crystal; space group; case; functional; remark; result; expt.
SnSiGe2; P3m1, #156; -; r²SCAN; -; density of states at the Fermi level 0.032 states/eV per atom; -
TaZn2; Fd-3m, #227; -; GGA-PBE; -; density of states at the Fermi level 0.388 states/eV per atom; -
TiSi2 (titanium disilicide); Immm, #71; -; DFT-LDA; -; "density of states at the Fermi level 0.445 states/eV per atom; mean Fermi velocity 6.216 10⁵ m/s"; -
PtNiGeSi; Pmn21, #31; +0.75% shear strain between [100] and [010]; DFT-LDA; -; density of states at the Fermi level 0.311 states/eV per atom; -
CoTe (cobalt monotelluride); P63/mmc, #194; -0.75% biaxial strain in the (0001) plane; PBE+SOC; -; density of states at the Fermi level 0.818 states/eV per atom; -
PdPtGeSi; Pm, #6; -; GGA-PBE; -; density of states at the Fermi level 0.256 states/eV per atom; -
Nd2Au2GaBi; P-6m2, #187; -; GGA-PBEsol; doubtful; density of states at the Fermi level 3.000 states/eV per atom; -
WMn; R-3m, #166; -; r²SCAN; not the ground state; "density of states at the Fermi level 1.040 states/eV per atom; mean Fermi velocity 4.264 10⁵ m/s; spin polarisation near the Fermi level -24.39 %; largest spin moment on one atom 2.802 μB"; -
HfZrN; Pmn21, #31; -; GGA-PBEsol; -; density of states at the Fermi level 0.474 states/eV per atom; -
WCrN2; P3m1, #156; -; GGA-PBE; doubtful; density of states at the Fermi level 0.541 states/eV per atom; -
FeMoPBi; P3m1, #156; -; GGA-PBEsol; -; "density of states at the Fermi level 1.008 states/eV per atom; mean Fermi velocity 2.223 10⁵ m/s; spin polarisation near the Fermi level -50.65 %; largest spin moment on one atom 1.297 μB"; -
ZrN (zirconium(III) nitride); Fm-3m, #225; at 9 GPa; GGA-PBE; -; "density of states at the Fermi level 0.335 states/eV per atom; mean Fermi velocity 10.19 10⁵ m/s; shear modulus (Hill average) 165.8 GPa; Young's modulus (Hill average) 417.6 GPa; elastic constant C11 622.6 GPa; elastic constant C12 122.3 GPa"; "ZrN (fcc, Fm-3m) at ambient pressure: Young's modulus 510 GPa; ZrN (rock salt, Fm-3m) at ambient pressure: shear modulus 153 GPa (average shear modulus), C11 471 GPa, C12 88 GPa"